- tetragonal ScZr₂In [I4/mmm], (112) slab: DFT (r2SCAN) specific surface energy 1.44 J/m2
- cubic CaMgNi₄ [F4̄3m], (111) slab: DFT (r2SCAN) specific surface energy 1.51 J/m2
- Cu2HgSiSe3S [Cm], (11-1) surface: DFT (r2SCAN) specific surface energy 0.40 J/m2
- orthorhombic phosphorus oxybromide [Pnma], (122) slab: r2SCAN+rVV10 specific surface energy 0.14 J/m2
- Sc2PdS [Cmcm], (010) surface: r2SCAN+rVV10 specific surface energy 0.88 J/m2
- Na2Y2O(BO3)2 [P21/c], (101) surface: DFT (r2SCAN) specific surface energy 0.99 J/m2
- cubic LiRuIn₂ [Fm3̄m], (110) slab: r2SCAN+rVV10 specific surface energy 1.23 J/m2
- monoclinic Y₂MoO₆, (421̄) slab: DFT (r2SCAN) specific surface energy 0.86 J/m2